Sc$_4$Sb$_2$PS in P4/mmm by HSE → bulk modulus B$_0$ 85 GPa